{"compound": "CoNi3Au2Sn8", "space_group": "Pm", "method": "hybrid DFT (HSE06)", "theoretical VBM–CBM gap [eV]": 0.00}